Calculated properties

Formula, Symmetry, Theory, Largest local spin magnetic moment μ_spin [μ_B]
Ni2Cr2O7, C2/m, r2SCAN meta-GGA, 1.620